Calculated properties

## interstitial H near the amorphous SiO$_{2}$/β-Ga$_{2}$O$_{3}$(-201) interface, 0.1 Å into the β-Ga2O3 from interface 2, bonded to 1 O at charge +1, bonded to 1 Ga at charge -1, Fermi level at the VBM of β-Ga2O3, against H2 molecules
hybrid DFT (HSE06) results
remark: one site in one model; the H stays a proton, with its electrons on the stack's own atoms; not checked against measurements
formation energy of the defect with charge q = 0: 1.17 eV

## hydroxylated rutile-phase SnO$_{2}$(110) bearing 4.7 terminal and 4.7 bridging OH groups per nm², reaction O-H* + SiH3(NiPr2) → O-SiH3* + HNiPr2 (first ligand exchange), 1.29 nm² surface cell
r2SCAN+rVV10 results
remark: other bonds change too; sensitive to the slab's thickness
Si-O internuclear distance across the new bond in the optimized product structure: 1.64 Å

## hydroxylated (101) face of α-cristobalite SiO$_{2}$ with 4.9 OH nm⁻² present as single silanols, band of the O-H stretch of hydrogen-bonded OH bonded to Hf (one mode per cell) at the reacting site after the step O-Hf(C5H5)2Cl* + H2O → O-Hf(C5H5)2(OH)* + HCl (earlier: HfCp2Cl2 binds at O-H and loses Cl as HCl), cell area 1.6 nm²
DFT (PBEsol) results
remark: another conformer than in r2SCAN+rVV10; the product may have lower forms
⟨d⟩ of the stretching bonds: 0.981 Å

## F-43m AlSb containing 5.4×10²⁰ cm⁻³ of Ge_Al defects (3.12% of Al sites), non-SOC calculation, ordered array of charge-neutral dopants, undoped r2SCAN+rVV10 cell parameters
TASK on r2SCAN geometries results
remark: not checked against measurements
conduction band energy at the L point with respect to the CBM in the pristine host: 0.373 eV
conduction valley offset ΔE$_{Γ}$ from the band edge (undoped host): 0.956 eV
change in Γ-valley energy upon doping, measured from the conduction band edge: -0.101 eV